Calculated properties

- VAgRb2Se4 (#70), (1 0 0) slab, 4.4 Å film: r²SCAN electron affinity 3.9 eV
- 9R-BaRuO3 (R-3m), Se substituting for O (site 1 of 2), 1 in 18: vdW-DF3-opt1 density of states within about 0.4 eV of the Fermi level 0.601 states/eV per atom